DFT results

Crystal; System; Functional; Remark; Upward displacement of the HfF4 after 20.04 fs [angstrom]; Upward displacement of the HfF4 after 38.04 fs [angstrom]; Upward displacement of the HfF4 after 62.04 fs [angstrom]; Upward displacement of the HfF4 after 89.04 fs [angstrom]; Upward displacement of the HfF4 after 123.65 fs [angstrom]; Upward displacement of the HfF4 after 164.52 fs [angstrom]
rearranged form of bare monoclinic HfO2(001), then modified (O replaced by 2 F: 5.7 per nm²); recoil ejection of HfF4 from the surface, kick along the outward normal to the group HfF4 as a whole with ligands that it shared with its neighbours, which has 3 Hf-O and 3 F-Hf bonds to the surface and whose Hf lies 1.69 Å below the highest atom, 1.06 nm² cell at 0 K, one trajectory after a recoil of 11.91 eV; r²SCAN molecular dynamics; may be off, as the trajectory didn't conserve energy well; 0.58; 1.03; 1.54; 2.00; 2.50; 3.03